DFT results

[r2SCAN meta-GGA] W4CrMoN6 in P1 (remark: doubtful: it includes the strain energy of another functional's geometry): mixing energy relative to W2MoN3 and W2CrN3 in the Cm structure = -7.212 meV atom⁻¹